First-principles data

PET-OMat-S (machine-learned potential) predicts that NbW (Pm-3m) has an energy of mixing from Nb and W in the Im-3m structure of -13.13 meV/atom.
DFT-PBE predicts that Nb3W5 (Im-3m) (remark: doubtful: it includes the strain energy of another functional's geometry) has an energy of mixing from Nb and W in the Im-3m structure of -56.30 meV/atom.